Relaxed structures from a DFT study of C on Si's site near the interface of SiO2 on the polar faces of 4H-SiC (model 3)

They can include metastable forms and reference structures, such as a clean host or a free molecule. Learned potentials proposed many of the starting structures, and made any amorphous part.

A periodic cell (C92H8O62Si118, charge +2), relaxed in r2SCAN:
280
Lattice="11.0972 0 0 -0.4268 11.089 0 -0.2774 0.1456 26.3739" pbc="T T T"
C 3.26 7.483 0.549
C 7.113 3.766 0.645
C 4.089 4.489 0.56
C 0.02 0.047 0.73
C 8.013 0.79 0.652
C 5.011 1.526 0.68
C 1.947 2.164 0.724
C 10.114 3.006 0.711
C 1.137 5.211 0.721
C 6.292 6.709 0.731
C 5.49 9.649 0.651
C 9.279 5.963 0.761
C 0.317 8.168 0.766
C 8.494 8.978 0.787
C 2.404 10.42 0.81
Si 3.703 2.759 1.218
Si 2.849 5.738 1.237
Si 9.743 1.261 1.26
Si 6.721 2.033 1.288
Si 0.697 3.5 1.329
Si 8.822 4.243 1.296
Si 5.822 4.981 1.268
Si -0.129 6.452 1.346
Si 8.005 7.202 1.317
Si 4.993 7.944 1.27
Si 2.01 8.646 1.349
Si 7.154 10.186 1.343
Si 4.181 10.888 1.27
Si 10.204 9.44 1.389
Si 1.586 0.535 1.617
C 3.708 2.756 3.149
C 9.717 1.269 3.188
C 6.714 2.018 3.183
C 0.736 3.49 3.216
C 8.841 4.231 3.196
C 5.841 4.975 3.169
C 2.871 5.727 3.157
C -0.11 6.453 3.232
C 8.003 7.21 3.209
C 4.996 7.938 3.176
C 2.029 8.664 3.239
C 7.154 10.157 3.221
C 4.157 10.885 3.187
C 10.165 9.419 3.268
C 1.601 0.537 3.401
Si 6.289 0.295 3.836
Si 8.423 2.506 3.826
Si 5.423 3.254 3.806
Si 2.448 4 3.819
Si 10.547 4.734 3.85
Si 7.558 5.471 3.82
Si 4.57 6.213 3.815
Si 6.708 8.428 3.833
Si 3.732 9.165 3.848
Si 3.333 1.045 3.877
Si 0.293 1.788 3.903
Si 1.597 6.939 3.857
Si 9.708 7.691 3.867
Si 0.752 9.878 3.939
Si 8.862 10.647 3.864
C 6.294 0.286 5.733
C 8.43 2.504 5.728
C 5.434 3.249 5.71
C 2.455 3.994 5.726
C 10.566 4.732 5.745
C 7.569 5.468 5.721
C 4.579 6.21 5.717
C 6.714 8.42 5.732
C 3.732 9.166 5.747
C 3.321 1.038 5.766
C 0.314 1.78 5.782
C 1.605 6.945 5.753
C 9.712 7.688 5.761
C 0.754 9.893 5.813
C 8.861 10.639 5.759
Si 6.717 2.012 6.348
Si 5.859 4.975 6.346
Si 1.607 0.544 6.409
Si 9.707 1.275 6.386
Si 3.736 2.764 6.37
Si 0.753 3.506 6.387
Si 8.857 4.235 6.354
Si 2.884 5.713 6.374
Si -0.099 6.457 6.387
Si 8.001 7.192 6.365
Si 5.008 7.927 6.369
Si 2.038 8.661 6.411
Si 10.139 9.406 6.415
Si 7.15 10.139 6.37
Si 4.166 10.884 6.383
C 6.715 2.01 8.233
C 8.868 4.241 8.237
C 5.857 4.978 8.236
C 1.602 0.547 8.305
C 9.714 1.271 8.263
C 3.728 2.764 8.255
C 0.759 3.505 8.278
C 2.879 5.717 8.267
C -0.093 6.468 8.28
C 8.009 7.195 8.252
C 5.005 7.926 8.261
C 2.032 8.668 8.302
C 10.142 9.412 8.307
C 7.152 10.131 8.261
C 4.157 10.884 8.268
Si 7.155 3.743 8.843
Si 8.007 0.771 8.873
Si 5.001 1.525 8.885
Si 2.04 2.271 8.938
Si 10.146 2.994 8.887
Si 4.151 4.476 8.9
Si 1.18 5.229 8.924
Si 9.299 5.97 8.889
Si 6.306 6.703 8.877
Si 3.305 7.429 8.934
Si 8.444 8.906 8.933
Si 5.441 9.647 8.896
Si 2.456 10.393 8.934
Si 10.564 11.137 8.95
Si 0.33 8.187 8.959
C 8.002 0.762 10.744
C 7.161 3.747 10.705
C 4.99 1.527 10.771
C 10.147 2.985 10.766
C 4.142 4.478 10.794
C 1.173 5.234 10.822
C 9.316 5.977 10.774
C 6.315 6.709 10.754
C 3.293 7.427 10.844
C 8.457 8.898 10.847
C 5.437 9.645 10.781
C 2.451 10.401 10.831
C 2.042 2.279 10.851
C 0.336 8.205 10.878
C -0.539 11.148 10.863
Si 6.717 2.019 11.304
Si 8.875 4.245 11.332
Si 5.87 4.981 11.324
Si 0.734 3.512 11.442
Si 5.017 7.916 11.411
Si 7.149 10.133 11.406
Si 4.162 10.888 11.425
Si 1.604 0.554 11.488
Si 9.662 1.289 11.454
Si 3.756 2.771 11.505
Si 2.867 5.695 11.497
Si -0.091 6.476 11.484
Si 8.018 7.155 11.456
Si 2.045 8.696 11.525
Si 10.15 9.434 11.55
C 6.719 1.992 13.111
C 5.862 4.979 13.135
C 8.913 4.249 13.153
C 0.709 3.514 13.318
C 5.03 7.876 13.279
C 7.144 10.103 13.273
C 4.188 10.878 13.308
C 1.612 0.584 13.38
C 9.615 1.294 13.373
C 2.867 5.667 13.446
C -0.059 6.487 13.393
C 8.033 7.103 13.378
C 3.796 2.77 13.493
C 2.084 8.721 13.459
C 10.166 9.459 13.514
Si 6.323 0.326 13.794
Si 0.236 1.796 13.891
Si 8.28 2.656 13.891
Si 5.65 3.299 13.923
Si 10.517 4.767 13.923
Si 7.535 5.263 13.91
Si 4.634 6.135 13.88
Si 6.741 8.349 13.867
Si 3.364 1.014 14.005
Si 9.718 7.681 14.048
Si 3.858 9.154 14.005
Si 8.777 10.656 14.028
Si 2.384 3.911 14.086
Si 1.654 6.991 14.054
Si 0.821 9.994 14.153
C 7.165 3.732 15.132
O 6.442 0.538 15.403
O 0.07 1.874 15.498
O 10.225 4.867 15.546
O 4.865 5.935 15.479
H 9.701 7.64 15.528
O 6.712 8.252 15.486
O 3.436 0.813 15.631
O 4.231 9.128 15.631
O 2.033 3.633 15.709
O 1.782 7.173 15.68
O 8.456 10.665 15.651
O 1.058 10.236 15.805
H 7.171 3.725 16.216
Si 5.563 8.733 16.529
Si 7.108 11.097 16.473
Si 0.985 2.658 16.575
Si 2.417 0.173 16.735
Si 10.52 4.939 17.144
Si 4.737 6.021 17.083
Si 1.904 6.756 17.242
O 6.31 9.944 17.305
O 7.906 1.232 17.43
O 1.686 1.467 17.398
O -0.035 3.46 17.543
O 3.204 5.854 17.499
O 5.242 7.504 17.522
O 0.637 5.876 17.554
O 5.537 4.811 17.756
O 9.343 5.638 18.013
O 2.768 10.579 17.998
O 1.911 7.914 18.363
Si 7.619 1.673 18.937
O 7.096 3.198 19.026
Si 5.755 4.091 19.19
Si 9.643 6.47 19.414
O 10.581 7.831 19.358
C 2.649 10.558 19.395
O 6.523 0.702 19.643
O 4.507 3.121 19.575
Si 1.022 8.352 19.649
O 9.017 1.539 19.738
O 3.746 9.785 19.828
O 1.426 9.97 19.775
O 3.095 0.779 19.926
O 8.17 6.888 19.934
O 6.02 5.275 20.264
O 10.387 5.368 20.362
O 5.776 7.928 20.384
Si 3.827 2.08 20.644
Si 6.75 6.665 20.684
Si 4.692 9.018 20.93
O 1.36 7.707 21.108
Si 6.272 0.615 21.252
Si 9.053 1.706 21.337
O 4.986 1.514 21.627
O 2.862 2.999 21.589
O 9.403 3.229 21.679
O 5.562 10.171 21.684
Si 10.325 4.549 21.752
O 7.598 1.254 21.943
O 10.132 0.712 22.007
O 2.783 5.706 21.983
O 3.775 8.188 21.962
Si 2.463 7.287 22.216
O 0.677 4.168 22.333
O 7.107 6.502 22.271
Si 2.285 4.234 22.477
O 9.587 5.506 22.807
O 8.733 9.657 23.228
Si 8.196 6.04 23.366
Si 9.496 11.074 23.417
O 2.032 7.57 23.8
O 2.694 4.17 24.077
O -0.128 11.013 24.097
O 8.659 7.293 24.267
O 7.603 5.017 24.449
Si 8.059 8.755 24.388
O 9.041 0.816 24.479
O 6.452 8.647 24.511
O 7.219 2.467 24.637
O 5.215 4.013 24.602
O 4.082 6.369 24.725
O 3.955 9.1 24.66
O 5.937 11.137 24.653
Si 3.872 4.779 25.03
Si 3.174 7.705 24.987
Si 7.592 1.008 25.162
Si 6.722 3.886 25.153
Si 5.372 9.693 25.157
Si 0.794 0.387 25.542
O 1.371 1.961 25.707
O 8.552 9.427 25.775
O 1.755 10.589 25.783
H 4.74 1.655 25.955
H 9.873 3.173 25.986
H 0.801 5.345 25.996
H 9.031 6.129 26.043
H 6.039 6.854 26.01
H 0.03 8.323 26.042

A periodic cell (C92H8O62Si118, charge +2), relaxed in r2SCAN:
280
Lattice="11.0972 0 0 -0.4268 11.089 0 -0.2774 0.1456 26.3739" pbc="T T T"
C 8.019 0.802 0.642
C 7.112 3.775 0.645
C 4.098 4.513 0.588
C 3.265 7.503 0.569
C 0.025 0.056 0.73
C 5.014 1.536 0.678
C 1.952 2.175 0.72
C 10.118 3.015 0.707
C 1.144 5.223 0.726
C 6.297 6.719 0.738
C 5.499 9.66 0.654
C 9.283 5.97 0.764
C 0.321 8.176 0.77
C 8.499 8.99 0.792
C 2.408 10.429 0.812
Si 3.707 2.771 1.219
Si 9.748 1.269 1.257
Si 6.724 2.04 1.284
Si 0.702 3.51 1.326
Si 8.824 4.249 1.293
Si 5.829 4.993 1.281
Si 2.851 5.754 1.253
Si -0.125 6.459 1.349
Si 8.011 7.211 1.319
Si 5.001 7.956 1.28
Si 7.161 10.199 1.344
Si 4.185 10.897 1.269
Si 2.01 8.66 1.361
Si 10.21 9.449 1.392
Si 1.591 0.546 1.615
C 3.71 2.761 3.149
C 9.72 1.273 3.184
C 6.716 2.021 3.179
C 0.739 3.494 3.213
C 8.843 4.234 3.193
C 5.846 4.981 3.176
C 2.872 5.734 3.166
C -0.108 6.457 3.233
C 8.007 7.215 3.209
C 5 7.943 3.181
C 2.029 8.669 3.245
C 7.157 10.162 3.221
C 4.159 10.889 3.185
C 10.168 9.423 3.269
C 1.603 0.541 3.4
Si 6.291 0.298 3.834
Si 8.424 2.508 3.823
Si 5.426 3.257 3.805
Si 2.449 4.004 3.819
Si 10.549 4.736 3.847
Si 7.562 5.474 3.822
Si 4.573 6.217 3.819
Si 6.711 8.432 3.834
Si 3.734 9.169 3.849
Si 3.335 1.048 3.875
Si 0.295 1.792 3.9
Si 1.597 6.943 3.862
Si 9.711 7.694 3.868
Si 0.754 9.883 3.941
Si 8.865 10.651 3.862
C 6.294 0.283 5.729
C 8.43 2.502 5.723
C 5.434 3.246 5.707
C 2.455 3.991 5.724
C 10.566 4.729 5.742
C 7.57 5.465 5.72
C 4.579 6.207 5.718
C 6.714 8.417 5.731
C 3.732 9.163 5.746
C 3.322 1.036 5.762
C 0.313 1.778 5.778
C 1.604 6.942 5.754
C 9.713 7.685 5.76
C 0.754 9.891 5.812
C 8.862 10.637 5.755
Si 6.717 2.009 6.343
Si 5.859 4.972 6.343
Si 1.606 0.541 6.405
Si 9.707 1.272 6.381
Si 3.735 2.761 6.366
Si 0.753 3.503 6.384
Si 8.858 4.231 6.351
Si 2.883 5.709 6.372
Si -0.1 6.453 6.386
Si 8.002 7.189 6.363
Si 5.008 7.924 6.367
Si 2.037 8.657 6.409
Si 10.138 9.403 6.412
Si 7.15 10.136 6.366
Si 4.165 10.881 6.378
C 6.714 2.002 8.226
C 3.726 2.755 8.249
C 8.867 4.232 8.233
C 5.856 4.969 8.231
C 8.008 7.186 8.248
C 1.599 0.537 8.299
C 9.711 1.263 8.257
C 0.757 3.496 8.274
C 2.877 5.707 8.264
C -0.095 6.458 8.278
C 5.003 7.916 8.256
C 2.03 8.658 8.298
C 10.139 9.402 8.303
C 7.151 10.123 8.254
C 4.156 10.875 8.261
Si 7.153 3.733 8.835
Si 8.004 0.762 8.865
Si 4.998 1.516 8.875
Si 2.037 2.261 8.93
Si 10.144 2.984 8.88
Si 4.148 4.467 8.893
Si 1.178 5.219 8.921
Si 9.296 5.961 8.885
Si 6.304 6.693 8.871
Si 3.303 7.417 8.929
Si 8.44 8.896 8.926
Si 5.44 9.638 8.887
Si 2.453 10.381 8.925
Si 10.56 11.127 8.94
Si 0.326 8.176 8.953
C 7.997 0.747 10.735
C 7.157 3.732 10.695
C 6.311 6.693 10.747
C 4.986 1.512 10.759
C 2.039 2.262 10.841
C 10.144 2.97 10.759
C 4.138 4.462 10.787
C 1.17 5.216 10.822
C 9.312 5.962 10.77
C 3.291 7.408 10.839
C 8.45 8.882 10.838
C 5.435 9.629 10.77
C 2.447 10.38 10.819
C 0.33 8.187 10.873
C 10.552 11.131 10.851
Si 6.714 2.002 11.29
Si 8.871 4.227 11.321
Si 5.867 4.963 11.312
Si 9.657 1.273 11.441
Si 0.732 3.492 11.434
Si 8.014 7.138 11.45
Si 5.015 7.9 11.399
Si 7.145 10.118 11.396
Si 4.161 10.871 11.403
Si 1.6 0.533 11.464
Si 3.753 2.754 11.491
Si 2.866 5.675 11.494
Si -0.095 6.456 11.48
Si 2.041 8.672 11.511
Si 10.14 9.415 11.534
C 6.713 1.974 13.097
C 8.905 4.23 13.14
C 5.857 4.957 13.121
C 0.705 3.486 13.314
C 5.026 7.861 13.267
C 7.136 10.087 13.265
C 4.183 10.858 13.283
C 1.605 0.553 13.352
C 9.608 1.275 13.36
C -0.065 6.46 13.396
C 8.023 7.085 13.375
C 3.789 2.746 13.481
C 2.867 5.64 13.454
C 2.076 8.689 13.45
C 10.149 9.435 13.498
Si 6.315 0.31 13.778
Si 0.233 1.762 13.868
Si 8.275 2.635 13.875
Si 5.646 3.277 13.908
Si 10.508 4.734 13.908
Si 7.529 5.242 13.897
Si 4.64 6.119 13.865
Si 6.734 8.334 13.861
Si 3.358 0.987 13.96
Si 9.709 7.657 14.039
Si 3.851 9.138 13.978
Si 8.767 10.641 14.018
Si 2.379 3.875 14.084
Si 1.651 6.958 14.056
Si 0.801 9.955 14.1
C 7.16 3.709 15.118
O 6.421 0.533 15.388
O 0.093 1.788 15.48
O 10.21 4.798 15.533
O 4.928 5.95 15.46
H 9.696 7.622 15.521
O 6.699 8.252 15.485
O 3.415 0.769 15.591
O 4.217 9.138 15.606
O 8.439 10.668 15.644
O 2.025 3.565 15.71
O 1.78 7.117 15.695
O 1.016 10.172 15.765
H 7.165 3.706 16.203
Si 5.543 8.749 16.509
Si 7.092 11.112 16.463
Si 2.37 0.119 16.636
Si 0.986 2.577 16.569
Si 10.5 4.829 17.126
Si 4.781 6.024 17.058
Si 1.929 6.583 17.217
O 6.289 9.957 17.295
O 7.888 1.257 17.412
O 1.684 1.369 17.392
O 3.252 5.709 17.419
O -0.067 3.348 17.526
O 0.645 5.734 17.532
O 5.162 7.543 17.513
O 5.681 4.917 17.768
O 2.799 10.432 17.85
O 9.327 5.532 18
O 1.966 7.652 18.441
Si 7.622 1.712 18.922
O 7.136 3.247 19.042
C 2.691 10.014 19.063
Si 5.816 4.178 19.206
O 10.567 7.712 19.273
Si 9.607 6.369 19.39
O 6.506 0.762 19.616
O 4.511 3.344 19.604
Si 0.987 8.134 19.637
O 3.787 9.583 19.585
O 1.514 9.758 19.569
O 9.025 1.543 19.716
O 8.182 6.903 19.914
O 3.163 1.046 20.061
O 6.081 5.333 20.309
O 10.353 5.308 20.369
O 5.811 7.98 20.448
Si 3.865 2.295 20.71
Si 6.792 6.711 20.722
Si 4.677 9.023 20.918
Si 6.231 0.735 21.223
O 1.233 7.717 21.178
Si 9.073 1.662 21.32
O 5.35 10.306 21.599
O 5.13 1.807 21.658
O 2.979 3.205 21.738
O 9.421 3.178 21.712
Si 10.312 4.515 21.781
O 7.636 1.169 21.923
O 3.661 8.286 21.903
O 10.161 0.669 21.98
O 2.739 5.814 22.075
O 7.148 6.596 22.303
Si 2.387 7.369 22.278
O 0.667 4.208 22.381
Si 2.266 4.34 22.582
O 9.56 5.486 22.812
O 8.743 9.652 23.233
Si 8.201 6.061 23.399
Si 9.505 11.072 23.409
O 2.004 7.67 23.856
O -0.126 11.011 24.101
O 2.615 4.285 24.193
O 8.694 7.3 24.306
Si 8.074 8.759 24.402
O 9.045 0.838 24.452
O 7.563 5.045 24.455
O 6.466 8.65 24.513
O 7.205 2.484 24.63
O 5.183 4.038 24.616
O 5.954 11.142 24.645
O 4.081 6.419 24.742
O 3.972 9.127 24.661
Si 3.176 7.751 25.025
Si 7.6 1.025 25.149
Si 3.865 4.833 25.078
Si 6.696 3.897 25.154
Si 5.391 9.705 25.163
Si 0.8 0.391 25.542
O 1.379 1.963 25.705
O 8.555 9.451 25.781
O 1.758 10.588 25.785
H 4.739 1.663 25.952
H 9.878 3.181 25.982
H 0.816 5.357 26
H 9.039 6.137 26.048
H 6.041 6.862 26.016
H 0.039 8.333 26.046

A periodic cell (C92H8O62Si118, charge +3, net moment 1 μB), relaxed in r2SCAN:
280
Lattice="11.0972 0 0 -0.4268 11.089 0 -0.2774 0.1456 26.3739" pbc="T T T"
C 8.014 0.809 0.644
C 7.109 3.783 0.646
C 4.1 4.529 0.598
C 3.261 7.52 0.577
C 0.018 0.06 0.73
C 5.013 1.546 0.677
C 1.958 2.172 0.712
C 10.117 3.019 0.708
C 1.145 5.226 0.729
C 6.295 6.727 0.739
C 5.499 9.667 0.657
C 9.282 5.975 0.767
C 0.318 8.182 0.77
C 8.494 8.998 0.796
C 2.407 10.447 0.803
Si 3.712 2.782 1.225
Si 9.74 1.276 1.263
Si 6.722 2.048 1.289
Si 0.694 3.516 1.335
Si 8.822 4.255 1.297
Si 5.833 5.003 1.291
Si 2.848 5.764 1.265
Si 8.011 7.216 1.322
Si 5.003 7.964 1.288
Si 4.189 10.906 1.272
Si -0.128 6.463 1.355
Si 2 8.666 1.37
Si 10.203 9.449 1.397
Si 7.16 10.204 1.351
Si 1.575 0.548 1.625
C 3.708 2.767 3.148
C 9.716 1.277 3.185
C 6.714 2.026 3.18
C 0.738 3.496 3.214
C 8.841 4.238 3.194
C 5.846 4.986 3.18
C 2.871 5.741 3.17
C -0.109 6.462 3.236
C 8.005 7.219 3.211
C 4.998 7.948 3.184
C 2.026 8.678 3.246
C 7.154 10.168 3.224
C 4.156 10.894 3.184
C 10.165 9.428 3.27
C 1.599 0.545 3.403
Si 6.289 0.302 3.836
Si 8.422 2.512 3.825
Si 5.426 3.261 3.808
Si 2.449 4.008 3.822
Si 7.562 5.478 3.825
Si 4.573 6.222 3.823
Si 6.711 8.435 3.837
Si 3.334 1.052 3.875
Si 0.291 1.795 3.904
Si 10.546 4.74 3.85
Si 1.596 6.947 3.865
Si 9.709 7.696 3.871
Si 3.734 9.174 3.852
Si 0.749 9.886 3.945
Si 8.863 10.654 3.865
C 6.293 0.285 5.73
C 8.429 2.503 5.724
C 5.433 3.247 5.708
C 2.454 3.993 5.724
C 10.566 4.73 5.743
C 7.571 5.467 5.722
C 4.579 6.209 5.72
C 6.714 8.419 5.732
C 3.732 9.165 5.746
C 3.32 1.037 5.761
C 0.312 1.78 5.78
C 1.603 6.945 5.755
C 9.712 7.686 5.761
C 0.753 9.893 5.814
C 8.861 10.638 5.756
Si 6.716 2.01 6.343
Si 5.859 4.973 6.343
Si 1.605 0.543 6.405
Si 9.705 1.274 6.381
Si 3.735 2.762 6.365
Si 0.752 3.504 6.384
Si 8.857 4.232 6.351
Si 2.883 5.711 6.372
Si -0.101 6.454 6.386
Si 8.001 7.189 6.364
Si 5.008 7.925 6.367
Si 2.037 8.659 6.409
Si 10.137 9.404 6.412
Si 7.149 10.137 6.365
Si 4.165 10.883 6.378
C 6.715 2 8.226
C 3.727 2.754 8.248
C 8.868 4.231 8.234
C 5.856 4.967 8.231
C 8.008 7.184 8.248
C 1.6 0.536 8.299
C 9.712 1.262 8.257
C 0.758 3.495 8.275
C 2.877 5.706 8.265
C -0.094 6.456 8.278
C 5.003 7.915 8.256
C 2.03 8.655 8.298
C 10.14 9.401 8.303
C 7.151 10.122 8.253
C 4.156 10.874 8.26
Si 7.154 3.731 8.834
Si 8.006 0.76 8.864
Si 5 1.514 8.873
Si 2.038 2.259 8.928
Si 10.145 2.982 8.881
Si 4.149 4.465 8.892
Si 1.179 5.216 8.922
Si 9.298 5.958 8.886
Si 6.306 6.691 8.87
Si 3.304 7.415 8.928
Si 8.44 8.893 8.924
Si 5.441 9.636 8.884
Si 2.454 10.378 8.922
Si 10.56 11.124 8.938
Si 0.327 8.173 8.952
C 8 0.743 10.735
C 7.159 3.728 10.695
C 6.313 6.689 10.747
C 4.988 1.509 10.756
C 2.041 2.257 10.839
C 10.146 2.966 10.76
C 4.14 4.459 10.786
C 1.172 5.211 10.824
C 9.314 5.958 10.771
C 3.293 7.403 10.839
C 8.451 8.878 10.836
C 5.437 9.625 10.767
C 2.449 10.374 10.816
C 10.552 11.126 10.849
C 0.331 8.181 10.873
Si 6.715 1.999 11.288
Si 8.872 4.224 11.321
Si 5.869 4.959 11.31
Si 9.659 1.269 11.441
Si 0.734 3.487 11.434
Si 8.014 7.135 11.449
Si 5.017 7.897 11.396
Si 7.146 10.114 11.393
Si 4.163 10.867 11.396
Si 1.601 0.527 11.457
Si 3.754 2.751 11.486
Si 2.867 5.671 11.492
Si -0.093 6.452 11.482
Si 2.042 8.666 11.508
Si 10.141 9.41 11.529
C 6.716 1.968 13.095
C 8.908 4.224 13.141
C 5.859 4.951 13.121
C 1.609 0.542 13.344
C 0.709 3.476 13.319
C 5.028 7.857 13.264
C 7.139 10.081 13.263
C 4.187 10.852 13.275
C 9.613 1.27 13.365
C -0.062 6.451 13.403
C 8.024 7.08 13.376
C 3.793 2.74 13.475
C 2.871 5.632 13.457
C 2.078 8.678 13.451
C 10.15 9.426 13.491
Si 6.319 0.304 13.771
Si 3.361 0.98 13.941
Si 0.241 1.749 13.866
Si 8.277 2.629 13.874
Si 5.648 3.271 13.905
Si 10.513 4.723 13.907
Si 7.532 5.236 13.896
Si 4.643 6.115 13.859
Si 6.736 8.329 13.858
Si 9.71 7.649 14.039
Si 3.852 9.134 13.968
Si 8.771 10.632 14.011
Si 2.386 3.867 14.081
Si 1.654 6.947 14.06
Si 0.799 9.943 14.083
C 7.161 3.703 15.118
O 6.426 0.522 15.384
O 0.131 1.745 15.485
O 10.222 4.768 15.537
O 4.934 5.955 15.457
H 9.697 7.618 15.521
O 6.696 8.249 15.485
O 3.415 0.765 15.576
O 4.213 9.145 15.599
O 8.448 10.647 15.64
O 2.04 3.55 15.716
O 1.791 7.096 15.709
O 1.01 10.153 15.756
H 7.173 3.7 16.202
Si 7.101 11.095 16.448
Si 5.538 8.755 16.498
Si 2.369 0.101 16.599
Si 1.01 2.554 16.567
Si 4.786 6.038 17.048
Si 10.511 4.791 17.125
Si 1.94 6.539 17.22
O 6.288 9.955 17.296
O 7.911 1.24 17.397
O 1.721 1.347 17.408
O 3.27 5.672 17.424
O -0.048 3.312 17.532
O 0.653 5.698 17.544
O 5.135 7.56 17.511
O 5.722 4.963 17.771
O 2.831 10.393 17.804
O 9.333 5.483 18.006
O 1.986 7.585 18.476
Si 7.638 1.702 18.895
O 7.168 3.243 19.003
C 2.703 9.898 18.972
Si 5.888 4.208 19.181
O 10.563 7.687 19.242
Si 9.61 6.342 19.378
O 1.527 9.719 19.494
O 6.479 0.788 19.584
O 4.565 3.376 19.6
Si 0.972 8.096 19.63
O 3.796 9.565 19.555
O 9.017 1.521 19.721
O 8.189 6.893 19.898
O 3.082 1.216 20.109
O 6.141 5.289 20.347
O 10.362 5.309 20.384
O 5.79 7.913 20.44
Si 6.824 6.691 20.735
Si 3.919 2.474 20.772
Si 4.679 8.972 20.898
Si 6.235 0.689 21.185
O 1.185 7.777 21.198
Si 9.051 1.67 21.323
O 5.383 10.258 21.542
O 5.027 1.666 21.632
O 9.391 3.189 21.703
O 3.055 3.335 21.794
Si 10.303 4.511 21.791
O 7.59 1.203 21.905
O 3.626 8.311 21.89
O 10.13 0.675 21.985
O 2.66 5.873 22.105
O 7.183 6.607 22.31
Si 2.334 7.433 22.305
O 0.661 4.155 22.376
Si 2.23 4.41 22.642
O 9.586 5.487 22.838
O 8.728 9.66 23.237
Si 8.223 6.066 23.42
Si 9.488 11.079 23.421
O 1.976 7.734 23.879
O -0.137 11.026 24.1
O 2.586 4.323 24.235
O 8.705 7.309 24.319
O 9.03 0.863 24.445
Si 8.067 8.764 24.412
O 7.569 5.039 24.451
O 6.459 8.645 24.513
O 7.164 2.485 24.627
O 5.172 4.074 24.609
O 5.955 11.14 24.637
O 4.054 6.445 24.736
O 3.968 9.147 24.66
Si 3.164 7.781 25.043
Si 3.862 4.864 25.103
Si 7.586 1.034 25.156
Si 6.685 3.906 25.159
Si 5.393 9.708 25.171
Si 0.78 0.396 25.549
O 1.388 1.965 25.709
O 8.543 9.47 25.782
O 1.76 10.618 25.788
H 4.74 1.671 25.952
H 9.875 3.186 25.983
H 0.816 5.361 26.004
H 6.038 6.869 26.018
H 0.035 8.336 26.046
H 9.041 6.141 26.051
